First-principles data

Q: What does r2SCAN-D4//ωB97X-D3(BJ) give for Cl⁺ fragment ion production via e⁻ + TaClBr4 → TaBr4 + Cl⁺ + 2e⁻ in the gas phase (remark: not checked against measurements)?
A: The thermochemical reaction threshold ΔE(0 K) is 16.70 eV.